DFT results

Q: What does PET-MAD, anharmonic (SCPH), on a structure that the potential relaxed and DFT didn't give for Cs4Cu2Cd5S8 [C2] (temperature: 300)?
A: The MLIP-based SCPH anharmonicity σ at T = 300 K excluding zero-point fluctuations is 0.28.